{"compound": "triclinic Ba2Al3GaO8", "space_group": "P1", "method": "DFT (PBEsol)", "ε_∞ (isotropic average)": 3.162, "n_avg (long-wavelength limit, mean over directions)": 1.778}
{"compound": "rhombohedral AgBC4P3N", "space_group": "R3m", "method": "DFT (r2SCAN)", "ε_∞ (isotropic average)": 3.287, "n_avg (long-wavelength limit, mean over directions)": 1.813, "Δn (n_e − n_o)": -0.206}
{"compound": "ZnAlGaSe3Te", "space_group": "P1", "method": "r²SCAN+D4", "ε_∞ (isotropic average)": 6.641, "n_avg (long-wavelength limit, mean over directions)": 2.577}
{"compound": "tetragonal B2CSe", "space_group": "I-42d", "method": "DFT (r2SCAN)", "remark": "doubtful", "ε_∞ (isotropic average)": 8.245, "n_avg (long-wavelength limit, mean over directions)": 2.871}